Task: estimate the mBEEF result for monoclinic Ag$_2$Sb$_2$SeS$_5$ (Cm, No. 8).
Answer: ΔH$_f$ 0.0 eV/atom

Task: estimate the MACE-MPA-0 (machine-learned potential) result for monoclinic Li$_2$CuVS$_3$Se (Cm, No. 8).
Answer: V/N 25 A^3/atom